Calculated properties

At the DFT-r2SCAN level, Mn substituting for Sn in Ta3Sn [Pm-3n] (1 in 8) shows a lattice parameter along the a axis of 5.268 Å, a doped-site bond distance d_avg, averaged over the 12 nearest neighbours of 2.857 Å and a change in cell volume per atom of -1.416 %.
At the MACE-MPA-0 (machine-learned potential) level, orthorhombic GaAgSr₂(010) surface [Amm2] (4.5 Å film) shows a surface energy σ of 0.46 J/m^2.
At the r²SCAN+SOC level, the (11-20) surface of TiTaAlN [P-6m2] (6.0 Å film) (remark: doubtful: it includes the strain energy of another functional's geometry) shows a surface energy σ of 2.38 J/m^2.
According to DFT-r2SCAN, tetragonal Ag₅Au₃(100) surface [I4̄m2] (8.1 Å film) has a vacuum work function of 4.36 eV.
According to vdW-DF2, phosphorus replacing arsenic (site 1 of 3) in monoclinic SbAs₃Te₆ [P2₁/m] (1 in 12) (remark: doubtful: it includes the strain energy of another functional's geometry) has a substitution energy of 0.47 eV.
At the DFT-PBEsol level, Cs2Ge3Te5 [C2/m] shows a calculated energy gap between occupied and unoccupied states of 0.000 eV.
At the r²SCAN+rVV10 level, tetragonal NbHfAlO₆ [P4₂nm] (remark: doubtful: it includes the strain energy of another functional's geometry) shows an E_form of -3.40 eV/atom.
According to HSE06+D3(BJ), an atomically thin sheet of monoclinic SnH₂F₂ [P2₁] (1 layer) has an ionization energy of 6.72 eV.
At the DFT-PBEsol level, tetragonal Cu₄Pt₅W(110) surface [P4/mmm] (3.9 Å film) shows a surface energy σ of 2.34 J/m^2.
At the AM05 level, Ir substituting for Fe (8-fold site) in Fe5Si3 [P63/mcm] (1 in 20) shows an average DOS within approximately ±0.4 eV of the Fermi level of 0.889 states/eV per atom, a spin polarisation near the Fermi level of -36.83 %, a net magnetic moment of the simulation cell (spin only) of 28.15 μ_B and a largest on-site spin moment of 1.771 μ_B.
At the DFT-PBEsol level, tin replacing indium (next to 4 P) in monoclinic Al₅In₂P₄Sb₃ [Cm] (25% Sn) shows a calculated energy gap between occupied and unoccupied states of 0.000 eV.
At the r²SCAN0 level, a neutral Ca-on-Sb antisite in Ca2BiSbO6 [R3] (40-atom cell) (remark: doubtful) shows a calculated width of the largest electronic gap close to E_F of 2.134 eV.
At the HISS level, monoclinic MnSnAgTe₃(001) surface [P2₁/m] (9.3 Å film) (remark: doubtful) shows a vacuum work function of 5.21 eV.
According to MS-B86bl, tetragonal ZrHfCSi(110) surface [P4/mmm] (5.0 Å film) has an average DOS within approximately ±0.2 eV of the Fermi level of 0.205 states/eV per atom.
According to mBJ, monoclinic HgZnAu₄Ge₂S₈ [Pm] has a calculated E_gap of 1.43 eV.
According to DFT-r2SCAN, monoclinic Ni₈Co₃(100) surface [C2/m] (11.3 Å film) has a magnetic moment of 1.06 μB/atom.
According to DFT-r2SCAN, tetragonal Sn₂Ag₂La(100) surface [I4/mmm] (9.0 Å film) has a surface energy σ of 1.07 J/m^2.
According to DFT-r2SCAN, tetragonal PdLaGeP [P4/nmm] has an average DOS within approximately ±0.2 eV of the Fermi level of 0.453 states/eV per atom.
According to r²SCAN+rVV10, orthorhombic SnVO₄ [Cmmm] has a largest on-site spin moment of 0.879 μ_B.
According to DFT-PBEsol, orthorhombic FeRuP₂ [Pmc2₁] has an average DOS within approximately ±0.4 eV of the Fermi level of 0.483 states/eV per atom, a spin polarisation near the Fermi level of -10.60 % and a largest on-site spin moment of 0.166 μ_B.
At the HSEsol+SOC level, a (0001) film of Ni2AgIn2 (about 10 Å thick (on the ordered crystal's own axes), with Al for the outermost In) shows a vacuum work function of 4.51 eV.
At the DFT-PBEsol level, half-Heusler TiNiGe [F-43m] shows a bulk modulus B of 161 GPa.
According to DFT-r2SCAN, orthorhombic InRh₃Mg₂(100) surface [Cmmm] (11.0 Å film) has a surface energy σ of 1.72 J/m^2.
At the DFT-r2SCAN level, the (110) surface of Cr3GaC [Cmcm] (5.4 Å film) (remark: doubtful) shows a calculated E_gap of 0.00 eV.